crystal  space group  system  method  remark  result
hafnium zirconium titanium nitride HfZrTiN$_{3}$  P3m1  -  DFT (LDA)  -  density of states within about 0.2 eV of the Fermi energy 0.346 states/eV per atom
scandium vanadium nitride Sc$_{5}$VN$_{6}$  P$\bar{3}$m1  -  DFT-r2SCAN  -  density of states within about 0.4 eV of the Fermi energy 0.186 states/eV per atom
cadmium silicon arsenide  R3m  (0001) biaxial strain, ε$_{∥}$ = +2.4%, ε$_{⊥}$ = 0  DFT-PBE  -  density of states within about 0.2 eV of the Fermi energy 0.273 states/eV per atom
copper indium gallium oxide Cu$_{2}$InGaO$_{4}$  P$\bar{3}$m1  -  rev-vdW-DF2+U  -  atomic volume 12.5 Å³ per atom
AgAlSSe  R3m  (0001) in-plane biaxial strain of +3%  revPBE+D3(BJ)  -  min. optical phonon freq. at Γ (imag. as negative) 39.27 cm-1
zirconium titanium nitride ZrTi$_{4}$N$_{5}$  I4/mmm  -  DFT (LDA)  -  density of states within about 0.2 eV of the Fermi energy 0.400 states/eV per atom
cobalt nickel silicide Co$_{4}$NiSi$_{10}$  Immm  +1.8% [100]/[001] shear strain  DFT-PBEsol  -  density of states within about 0.4 eV of the Fermi energy 0.278 states/eV per atom; elastic strain energy 0.632 meV atom⁻¹; shear stress τ 0.912 GPa
zirconium titanium oxide ZrTi$_{3}$O$_{8}$  C222  +1.5% uniaxial deformation along [010], cell otherwise fixed  DFT-PBE  doubtful  hole effective mass (harmonic mean over directions) 2.866 m_0
Al₉Fe₃Sm  C2/m  -  DFT-PBE  -  heat of formation -0.38 eV atom⁻¹
Ti$_{4}$GeSi$_{7}$  C2  +2% [001] uniaxial strain  DFT-r2SCAN  -  first-shell Si bond distance (max.) 3.261 Å; average strain perpendicular to the loading direction -0.250 %
lead cadmium mercury selenide PbCd$_{6}$HgSe$_{8}$  Pm  (001) in-plane biaxial strain of +0.5%  HSE06@PBE  -  computed VBM–CBM gap 0.83 eV
zinc-blende SiGe  -  2 GPa  DFT-r2SCAN  -  computed E$_{g}$^dir 2.400 eV
Ta-W-Rh compound TaWRh$_{6}$  P4/mmm  -  PET-OMat-S (machine-learned potential)  -  min. optical phonon freq. at Γ (imag. as negative) 104.3 cm-1
Cd$_{3}$ZnSeTe$_{3}$  R3m  -  PET-OMat-S (machine-learned potential)  -  G$_{H}$ 15.00 GPa; VRH Young's modulus 39.78 GPa; c$_{11}$ 61.10 GPa; c$_{12}$ 27.58 GPa; c$_{13}$ 24.34 GPa; c$_{33}$ 68.88 GPa
CsTeSeO$_{6}$  Imma  -  DFT-PBE  -  density of states within about 0.4 eV of the Fermi energy 0.091 states/eV per atom
GeSi$_{3}$  P2/m  (001) in-plane biaxial strain of +0.8%  HSE06@PBE  doubtful: a single step from semilocal orbitals may not be sound here  computed VBM–CBM gap 0.77 eV
Ba$_{3}$Y$_{2}$O$_{5}$F$_{2}$  I4/mmm  -  SevenNet-0 (machine-learned potential)  -  atomic volume 18.8 Å³ per atom
GeSi$_{5}$N$_{8}$  Pm  -  DFT-PBE  doubtful  heat of formation -0.91 eV atom⁻¹
TiSnS$_{2}$Se$_{2}$  P$\bar{6}$m2  6 GPa  DFT-PBE  -  computed VBM–CBM gap 0.00 eV
CdZnSiO$_{4}$  Pmc2$_{1}$  -  CHGNet 0.3.0 (machine-learned potential)  -  atomic volume 10.3 Å³ per atom
Au-Co-Sn compound AuCoSn$_{2}$  P3m1  (0001) in-plane biaxial strain of +1.5%  DFT-PBEsol  doubtful: the average over energy may be far from the value at the Fermi level itself, and can even change the other way  density of states within about 0.4 eV of the Fermi energy 0.689 states/eV per atom
Ni3Cu5  Cm  +1.5% biaxial strain in the (001) plane  DFT-PBE  doubtful  density of states within about 0.2 eV of the Fermi energy 0.777 states/eV per atom
CdBe$_{3}$SeTe$_{3}$  Pmm2  -  MACE-MPA-0 (machine-learned potential)  -  compression modulus 62 GPa
HfZr$_{2}$CN$_{2}$  C2  ordered C2 structure with 50% unlike-atom pairs  DFT (LDA)  doubtful: it includes the strain energy of another functional's geometry  ΔE vs. Imm2 order -2.644 meV atom⁻¹
GaAl$_{6}$As$_{5}$Sb$_{2}$  R3m  (0001) in-plane biaxial strain of +1.6%  DFT-PBEsol  -  elastic strain energy 5.248 meV atom⁻¹; average in-plane stress (σ$_{xx}$ + σ$_{yy}$)/2 (tensile > 0) 2.109 GPa
titanium tin sulfide TiSn$_{3}$S$_{8}$  R$\bar{3}$m  +1% [11$\bar{2}$0] uniaxial strain  DFT-PBEsol  -  lattice parameter a 7.316 Å; cell length c 17.19 Å; crystallographic density D$_{x}$ 4.103 g/cc; nearest-neighbor distance averaged over all atoms 2.496 Å; minimum distance from Ti to its nearest neighbors 2.444 Å; first-shell Ti bond distance (max.) 2.451 Å
scandium copper sulfide ScCuS$_{2}$  P3m1  -2.4% [0001] uniaxial strain  DFT-PBEsol  -  elastic strain energy 4.392 meV atom⁻¹; σ (uniaxial, tension positive) -3.239 GPa
tungsten tin rhenium sulfide W$_{2}$SnReS$_{8}$  P3m1  -  r2SCAN+D3(BJ)  doubtful: it includes the strain energy of another functional's geometry  heat of formation -0.58 eV atom⁻¹
Ga$_{3}$AlP$_{2}$Sb$_{2}$  Amm2  -  DFT-PBE  -  lattice parameter a 4.140 Å; b lattice parameter 8.274 Å; cell length c 11.77 Å; crystallographic density D$_{x}$ 4.463 g/cc; nearest-neighbor distance averaged over all atoms 2.493 Å
Mg-Eu-Tl compound MgEuTl  Pnma  -  PBE+U  -  atomic volume 30.3 Å³ per atom
barium silver iron arsenide BaAgFeAs$_{2}$  F222  -  DFT-PBEsol  -  computed VBM–CBM gap 0.00 eV
Pd-Fe-Pt compound Pd$_{4}$FePt$_{3}$  I4/mmm  -  DFT-r2SCAN  -  heat of formation -0.13 eV atom⁻¹